DFT results

1. splitting of MoO₂(CH₃)I* into co-products MoO₂I* and CH₃* on the (110) face of molybdenum: harmonic transition-state theory on r²SCAN+rVV10//rev-vdW-DF2 (remark: the same calculation in rev-vdW-DF2 missed its lab check on barriers; the barrier may be too low, as DFT didn't follow the whole path) log10 of the forward rate constant in s⁻¹ (200 °C) 10.0, log10 of the forward rate constant in s⁻¹ (300 °C) 10.5, log10 of the forward rate constant in s⁻¹ (400 °C) 10.9